Simulation summary

Compound  Space group  Theory  Result
Bi2FeHfO6  #14  r²SCAN+U shifted to the HSE06 gap  n (E ∥ b, λ = 589 nm) 2.48; principal refractive index at 589 nm (axis inclined 24° to c) 2.50; n(589 nm) at 11° from the a axis 2.54
Ge2Li4N6Yb3  #12  r²SCAN  400–700 nm absorption cross section per volume of a sphere in water in the small-particle limit 6.9 μm²/μm³; 700–1350 nm absorption cross section per volume of a sphere in water in the small-particle limit 7.6 μm²/μm³
MnSe  Amm2  r²SCAN  electron occupation of the 3d subshell per manganese atom 5.4; normalized first moment of the occupied Mn 3d projected density of states about the VBM -3.18 eV; electron occupation of the 4p subshell per selenium atom 5.0; normalized first moment of the occupied Se 4p projected density of states about the VBM -3.11 eV
MgMnNiO12Ti4Zn  #1  r²SCAN+U  electron effective mass m_e* at 11° from a 7.2 m₀; conduction-band effective mass at 13° from the c axis 13 m₀; effective mass of electrons (7° from the normal to the a–c plane) 33 m₀